Simulation summary

1. strontium and molybdenum co-doped o-HfO2 (Pbcn), dopant contents 6.25% Sr and 6.25% Mo of cation sites, relaxed lattice parameters and positions (zero stress), one Hf28Sr2Mo2O64 SQS, no configurational averaging: HSE06 on r²SCAN+rVV10 geometries (remark: not checked against measurements) energy referenced to the polar Pca21 structure -18.2 meV per formula unit
2. AlSc in Pm-3m, cubic, V_Sc–S complex, 7 Sc and 3 Al neighbouring S, after migration of one Al from its own sublattice to that of Sc, energy to create the vacancy included, S supplied by H2S liberating H2, Sc removed to a pure Sc reservoir: PBEsol on rescaled r²SCAN geometries (remark: not checked against measurements) E_sol (no ZPE) 0.23 eV, energy of dissolution (r2SCAN ZPVE included) 0.14 eV
3. wurtzite AlN in P63mc, Be on Al's site next to a vacancy of N, charge -1, spin 1/2, about Cs symmetry, nucleus: Al with 3 N at 1.92 to 1.96 Å, 2.98 Å from the atom with the most spin, mean of 2 alike: r²SCAN on HSE06 geometries (remark: the sign means little, as η is near 1) e²qQ/h of ²⁷Al 4.86 MHz
4. cleavage of the Si–Br bond in the Si(SiH3)3–Br cluster model of halogen-etched silicon by HF2⁻ in aqueous solution, 1 additional explicit water molecule(s), etchant 1 mol/L, associative pathway: ωB97M-V/SMD//B3LYP-D4 (remark: this method missed its lab check; with so few waters the separated reactants lie too high, so the etchant seems too reactive) relative electronic energy of the pre-reactive complex (separated reactants set to zero) -24.5 kJ mol⁻¹, relative electronic energy of the adduct intermediate (separated reactants set to zero) -72.3 kJ mol⁻¹, relative electronic energy of the product complex (separated reactants set to zero) -96.0 kJ mol⁻¹
5. α-Al2O3 in R-3c, Na on Al's site, net spin 3 μB at charge +1 and 2 μB at charge 0: r2SCAN (remark: the spin is unsure) total mass-weighted distortion ΔQ (+1/0) 1.07 amu^½ Å, ΔR_max between charge states +1 and 0 0.10 angstrom
6. gas-phase proton-transfer reaction Rh(CH2CHCH2)(CO)2 + CH3CH2OH → Rh(CH3CH2O)(CO)2 + CH3CHCH2: transition-state theory with Eckart tunneling on PBE0-D3(BJ)//ωB97X-D3(BJ) (remark: the same calculation in ωB97M-V missed its lab check on rates) decadic logarithm of the reaction rate constant in cm³ per molecule per second at 100 °C in the high-pressure limit -21.8, decadic logarithm of the reaction rate constant in cm³ per molecule per second at 200 °C in the high-pressure limit -20.4, decadic logarithm of the reaction rate constant in cm³ per molecule per second at 300 °C in the high-pressure limit -19.5, decadic logarithm of the reaction rate constant in cm³ per molecule per second at 400 °C in the high-pressure limit -18.8
7. polar orthorhombic (Pca21) HfO2 with Er on 6.25% of the cation sites and compensating vacancies on 1.56% of the O sites, (001) film at +2% biaxial strain, one quasi-random Hf30Er2O63 cell, uniform polarization reversal through the tetragonal structure: PBEsol (remark: not checked against measurements; the tetragonal structure is no minimum here, so the path may pass by others) reaction energy of polarization switching, E_final − E_initial, without dopant rearrangement 12.7 meV per formula unit, Ps along c (ΔP/2) 43.2 μC/cm2
8. clean RuAl(110) surface, ordered monolayer of the carboxylic acid C8H8O2 (R-COOH → RCOO* + ½ H2, R = benzyl), 2-molecule cell, 3.99 molecules/nm²: optB88-vdW on rev-vdW-DF2 geometries (remark: not checked against measurements; r2SCAN+rVV10's magnetism here may be an artefact) monolayer formation energy per molecule from the uncoated substrate and the vapor (negative values favorable) -2.09 eV
9. rupture of the Si–N linkage upon OH⁻ attack on SiF3–NHSiH3 (a molecular model of silicon nitride) in aqueous media, no further explicit solvent waters, etchant at 1 M, associative pathway: ωB97M-V/C-PCM//B3LYP-D4 (remark: this method missed its lab check; the change with temperature is unreliable; with so few waters the barrier may be far off; ωB97M-V's Si-N barriers are far below those from measured etch rates) log10 of the per-bond transition state theory rate in s⁻¹ at 80 °C in 1 M etchant -5.2
10. SiHCl3 on Si-terminated MnP-type RhSi(011) (cell axes b < a < c) pre-covered with 20.2 Rh/nm², surface cell area 1.58 nm²: rev-vdW-DF2 (remark: this method missed its lab check on clean surfaces; an adsorbed state may be short-lived; it may split as it lands) E_ads (negative if bound) -0.82 eV, adsorption energy relative to that on the clean surface (positive = destabilized) -0.33 eV
11. zinc-blende gallium(III) phosphide in F-43m, cubic, Ti_Ga, charge +1, atom: Ga with 4 P at 2.35 to 2.39 Å, 3.9 Å from the defect: r2SCAN QTAIM atomic charge of Ga in the ground state 0.80 e, change in Ga Bader charge relative to the perfect crystal 0.00 e
12. interstitial O near the interface of SiO2 on the polar faces of Al0.25Ga0.75N, 0.3 Å into the amorphous SiO2 from interface 2, the N face, (000-1), of Al0.25Ga0.75N against SiO2, bonded to 1 Ga + 1 O + 1 Si at charge +2, bonded to 1 Ga + 1 Si at charge -2: TASK (remark: one site in one model; shallow levels aren't counted; the defect moves or rebonds away from this site; its depth differs with its charge) equilibrium trap charge state with the Fermi level at Ev of Al0.25Ga0.75N 0.00 e, stable charge q at the Al0.25Ga0.75N conduction-band edge Fermi level position -2 e
13. HfO2 in Pca21, F on O's site next to N on O's site, charge +1, spin 1/2, on the O site with 3 Hf at a mean 2.10 Å and the O site with 3 Hf at a mean 2.10 Å, about C1 symmetry, nucleus: O with 3 Hf at 2.03 to 2.17 Å, 2.63 Å from the atom with the most spin: DD-PBE0 on HSE06 geometries (remark: the electron may be partly the host's own) a_iso(¹⁷O) -16.0 MHz, anisotropic ¹⁷O hyperfine coupling constant b (A∥ = a + 2b) -8.07 MHz, e²qQ/h for ¹⁷O 1.82 MHz, ∫(ρ↑ − ρ↓) dV over the atom's Voronoi cell 0.047 electrons
14. α-quartz SiO2(10-10) with 7.6 vicinal silanols per nm², after replacing 0.8 OH per nm² by Cl, reaction OH(surface) + HCl(g) → Cl(surface) + H2O(g), 1.31 nm² cell: rev-vdW-DF2//r²SCAN+rVV10 (remark: not checked against measurements) mean ΔE_rxn from zero up to this coverage 0.50 eV
15. InAlP2 (P-4m2) with Cd on 12.5% of the In sites (1.4×10²¹ cm⁻³), ordered alloy, periodic array of neutral dopants, at the undoped r2SCAN lattice: r2SCAN (remark: not checked against measurements) mean stress-free linear lattice strain -0.040 %, relative change in lattice parameter c on relaxing the cell 0.540 %, strain ⊥ c expected on cell optimisation -0.331 %, (Δa/a)/N_dopant -0.30 Å³, computed shift in band-gap energy when only the dopants' lattice strain is included -0.032 eV
16. intermediate on the aqueous H2O2 oxidation pathway for the Al-N bond of the Al(OH)2(H2O)-NH2 cluster representing AlN, 3 further explicit waters, etchant at 1 mol/L, multistep oxidation; at this point: with the bond whole and a new group other than water on the metal: B3LYP-D4/C-PCM length of the Al–N bond to the leaving group 2.032 angstrom
17. otherwise clean InSb(110) surface, reaction CH3* + H* → CH4(g) (recombinative desorption) at two bonded surface atoms (In-CH3 and Sb-H), 1.80 nm² surface cell: transition-state theory on RPBE//r²SCAN+rVV10 (remark: r2SCAN+rVV10 missed its lab check on barriers) log10 of the rate constant in s⁻¹ at 300 °C 1.9, log10 of the rate constant in s⁻¹ at 400 °C 3.5, log10 of the rate constant in s⁻¹ at 500 °C 4.7
18. cubic Dy2O3, Ag on Dy's site, on the 8a site with 6 O neighbours at a mean 2.28 Å, in the growth that favours it most, with chemical potentials relative to the elements of 0 eV for Ag and -7.83 eV for Dy: r²SCAN with HSE06 band edges (remark: an unsure finite-size correction; the guest's 4f shell is frozen; not checked against measurements) defect formation energy at the valence band maximum (q = -4) 18.49 eV
19. cubic Sc2O3 in Ia-3, Be migration by the interstitial mechanism, path: the lowest for long-range travel, charge +2: PBEsol (remark: not checked against measurements) migration energy ΔEm 1.49 eV, ΔVm (> 0 if the migration barrier rises under compression) -5.4 Å³, strain derivative of the migration barrier for biaxial strain in the (001) plane (tensile positive), minimum over orientations -2 meV/%, maximum ∂Em/∂ε_biax over orientations, (001) plane, tensile strain positive 109 meV/%, lowest (signed) strain coefficient of the migration energy among orientations, under uniaxial tension along [110] -7 meV/%, upper limit over orientations of the slope of hopping barrier versus tensile strain, uniaxial loading along [110] 89 meV/%
20. hydrolysis of the In–As bond in the InAs cluster model In(OH)2(H2O)-AsH2 by H2O in aqueous solution, hydrolysis route, +1 explicit H2O, neat water: LC-ωPBE-D3(BJ)/SMD//B3LYP-D4 (remark: this method missed its lab check; a structure keeps a stray imaginary mode; includes the metal's uptake of water; the metal may hold too few waters) ΔGPC relative to isolated reactants (T = 25 °C) 48.5 kJ mol⁻¹
21. bare Al(111) slab, surface Al atom (bonded to 6 Al, and to Cl and Ti of the adsorbate; 0.3 Å above the adsorbate-free surface's top heavy atom) beside the adsorbed product of the step TiCl4 → TiCl3* + Cl*, at a coverage of 0.91/nm²: RPBE ΔSCF on r²SCAN+rVV10 geometries (remark: its lab check passed, but had no case like this; the product may have lower forms) Al 2p3/2 binding energy (referenced to the Fermi level, calibrated to one measured line) 73.13 eV, Al 2p3/2 binding energy shift relative to the substrate peak 0.48 eV
22. H-covered (110) surface of diamond, neutral S atom on C's site, 1.07 nm² surface cell: RPBE//r²SCAN+rVV10 (remark: r2SCAN+rVV10 missed its lab check; a carrier lies partly on the slab's underside; its electronic state is in doubt; the dopant has lost some of that site's bonds; the reference's carrier lies at the surface, so it depends on that one's depth) energy change on moving the solute from the fifth to the second atomic layer (negative if favourable) -2.31 eV
23. fourth transition state in the aqueous cleavage of the Si-O bond of SiF3-OAl(OH)2(H2O) (a cluster model of a silicate of Al) by water (helped by H3PO4), 3 further explicit waters, etchant at 1 mol/L, associative path; at this point: Si-O breaks: B3LYP-D4/C-PCM length of the Si–O bond to the leaving group 2.402 angstrom, modulus of the imaginary frequency ωi 71 cm-1
24. indium monoarsenide, Br dopant on an As site, defects of charge +2 at 1 × 10²⁰ cm⁻³, no scattering by free electrons or holes: HSE06 (partly with r²SCAN force constants) + T-matrix and Boltzmann transport (remark: the same calculation in r2SCAN missed its lab check on dopants that give free carriers; the defect's scattering is probably a little low) lattice thermal conductivity at 300 K with defect scattering from force-constant changes only 13.7 W m⁻¹ K⁻¹
25. amorphous In-Ga-Zn oxide (In:Ga:Zn = 1:3:6), Zn atom (bonded to 5 O at 1.93 to 2.45 Å), defect-free, quenched sample 8: r2SCAN (remark: such values missed their lab check; a learned potential made the glass) nuclear quadrupole coupling constant C_Q of ⁶⁷Zn 22.3 MHz, electric field gradient asymmetry parameter 0.73
26. low-density a-InGaZnO4 (ρ = 5.24 g/cm³), Zn atom (bonded to 3 O; to 4 O without the defect; 1.80 Å from the defect) at an O vacancy with one H 2.5 Å away (charge -1; as H on metal; the missing O was bonded to 2 In and 2 Zn; the metals nearest to the vacant site are In at 1.7 Å, Zn at 1.8 Å, In at 2.1 Å, Zn at 2.3 Å and Ga at 3.4 Å): r2SCAN (remark: such values missed their lab check; a learned potential made the glass; it may ionize in a larger cell; metals trap two of the electrons, and in HSE06 such forms are almost never as stable as charge +1; the sign means little, as η is near 1) nuclear quadrupole coupling constant C_Q of ⁶⁷Zn 26.4 MHz, electric field gradient asymmetry parameter 0.90
27. reaction Rh(acac)(cod)* → Rh(acac)* + cod* on Rh(211) precovered with 11.2 B per nm², 1.78 nm² cell, acac: acetylacetonate, cod: 1,5-cyclooctadiene: harmonic transition-state theory on RPBE//rev-vdW-DF2 (remark: the barrier may be far too high, as the path may not begin at the reactant's lowest pose; DFT didn't follow the whole path; may be too fast, as any rise to the separated fragments isn't counted) log10 of the probability of reaction per surface impingement from the gas at 300 °C -17.4
28. bare Mo(110), band of the antisymmetric C-H stretch of CH3 bonded to Al (2 modes per cell) at the reacting site after the step AlMe3 → AlMe2* + Me*, 1.1 nm² cell: rev-vdW-DF2 (remark: the product may have lower forms) mean length of the bonds involved in the stretch 1.103 angstrom
29. Cr adatom on a free-standing 1T-ZrS2 monolayer containing a single top-layer S vacancy, at the saddle point for penetration through the sheet: r²SCAN+rVV10 atom height above the monolayer mid-plane 0.20 angstrom, net atomic charge of Cr from Bader analysis 0.90 e, sheet distortion energy (E_dist) 2.73 eV
30. clean TiN(100) surface, ordered monolayer of the sulfonic acid C8H18O3S (R-SO3H → RSO3* + ½ H2, R = octyl), 2-molecule cell, 3.2 molecules/nm²: rev-vdW-DF2 (remark: this kind of calculation missed its lab check; such tilts were far too large) average inclination of the tails to the substrate normal 57.5 deg
31. the reaction Al(N(CH3)2)2* + ZrCpCl3* → Al(N(CH3)2)2Cl* + ZrCpCl2* on Al-terminated D023-ZrAl3(110): rev-vdW-DF2 breaking Zr-Cl bond distance at the TS 2.60 angstrom, forming Al-Cl bond distance at the TS 3.56 angstrom, ν_imag of the transition state (magnitude, slab frozen) 19 cm-1, q_ads(TS), net Bader charge -1.83 e, zero-point vibrational energy correction to the forward reaction barrier 0.00 eV
32. Ga-Zn-O in the amorphous phase (Ga:Zn at. ratio 5:1), O atom (bonded to 3 Ga at 1.82 to 1.92 Å) (the lower in coupling of 2 such), defect-free quenched configuration #4: HSE06 on r²SCAN geometries (remark: such values missed their lab check; a learned potential made the glass) ¹⁷O quadrupole coupling constant (C_Q) 5.33 MHz